r²SCAN+rVV10 gives the reaction O-[C6H11]* + Hf(NMe2)4 → O-Hf(NMe2)3* + [C6H11]NMe2 (Hf(NMe2)4 = tetrakis(dimethylamido)hafnium) at a full inhibitor layer of 3-hexyne (bound by hexyne + H* → C6H11*; 2.7 per nm²) on amorphous TiO2 surface with an OH density of 4.1 nm⁻² (1.46 nm² cell) (remark: not checked against measurements; one patch of a glass that a learned potential made) an apparent activation energy relative to the separated reactants of 0.09 eV, a ΔE‡ (from the adsorbed state) of 0.76 eV, a reaction energy with the products still adsorbed, referenced to the separated reactants of -1.66 eV and a reaction energy to the fully separated products, referenced to the separated reactants of -1.26 eV.